Simulation summary

Mg<sub>2</sub>NiAg (P4/mmm), (110) surface plane, d<sub>slab</sub> = 10.8 Å by HSE -> WF 3.92 eV